Computed values

## TiPt$_5$Sb [No. 123]
r2SCAN meta-GGA results
shear modulus: 59.1 GPa
Young's modulus: 161 GPa
Poisson ratio: 0.36
density: 16 g/cm³
hydrostatic bulk modulus: 199 GPa
universal anisotropy index: 0.86

## ScRh$_2$Pt [No. 123]
r2SCAN meta-GGA results
states at the Fermi level per eV per atom of its element (Sc 3d): 0.46
states at the Fermi level per eV per atom of its element (Rh 4d): 0.80
states at the Fermi level per eV per atom of its element (Pt 5d): 0.40

## CaBi4Si3O13 [P63]
r2SCAN shifted to the HSE06 gap results
refractive index at 589 nm (across c): 2.11
refractive index at 589 nm (along c): 2.07

## La$_2$IrPdP$_2$O$_2$ [No. 115]
r2SCAN meta-GGA results
mean Bader charge (La): 2.01 e
mean Bader charge (Ir): -0.44 e
mean Bader charge (Pd): -0.15 e
mean Bader charge (P): -0.37 e
mean Bader charge (O): -1.35 e